GGA-PBEsol run on HgCd3S4 [Pm], at 4.5 GPa (remark: without LO-TO splitting) finished: highest optical phonon frequency at Γ = 326 cm-1
PET-OMat-S (machine-learned potential) run on B2 PtAl (remark: without LO-TO splitting) finished: highest optical phonon frequency at Γ = 209 cm-1